{"formula": "PbCdSTe", "sg": "R3m, No. 160", "xc": "MS1", "hole mass (harmonic mean over directions) [m_e]": 0.341}